Simulation summary

We ran r²SCAN+rVV10 on TlCa2ScBr8 (P2/m) and found that its computed Eg^dir is 2.29 eV and its computed Eg^SOC is 2.21 eV.

When SbS24Cl3 (R3m) is calculated with r²SCAN+rVV10, the magnitude of the Cl quadrupole coupling constant is 38.9 MHz and the position of the highest-frequency peak in the chlorine NQR spectrum is 19.4 MHz.

We ran DFT-r2SCAN on Cu3Zn3Ga (Cmmm) and found that its Cu 3d partial density of states at the Fermi level per eV per Cu atom is 0.075, its Zn 3d partial density of states at the Fermi level per eV per Zn atom is 0.007, its Ga 4s partial density of states at the Fermi level per eV per Ga atom is 0.060 and its Ga 4p partial density of states at the Fermi level per eV per Ga atom is 0.40.

When the 237Np Mössbauer spectrum of FeNpO4 (P2_1/c) is calculated with DFT-r2SCAN, the isomer shift (IS) at the Np site relative to NpAl2 is -55 mm/s.